Calculated properties

crystal  case  functional  remark  abs(E_vac(top face) − E_vac(bottom face)) [eV]
unsupported (100) nanosheet comprising 8 cationic layers of t-ZrO2 (P42/nmc)  indexing cell 3.6 Å × 3.6 Å × 5.2 Å, HF uptake of 3 per 37 Å² per side  r2SCAN+rVV10  not checked against measurements; it may have no barrier to the lower form; sensitive to the arrangement of H; only metastable  0.33
vacuum-separated HfO2 (110) slab containing 8 cation layers and constructed from the monoclinic structure (space group P21/c)  surface loading of 5 H2O for every 38 Å² of each face  PBEsol on r2SCAN+rVV10 geometries  not checked against measurements; some molecules are loosely bound and turn easily; sensitive to the arrangement of H  0.01
unsupported (112) nanosheet comprising 8 cationic layers of t-Hf0.5Zr0.5O2 (P42/nmc)  3 HF adsorbed on each side of the slab per 37 Å² cell, Hf and Zr on alternating planes, indexed to a 3.6 × 3.6 × 5.2 Å bulk cell  PBEsol on r2SCAN+rVV10 geometries  not checked against measurements; it may have no barrier to the lower form; sensitive to the arrangement of H; only metastable  0.00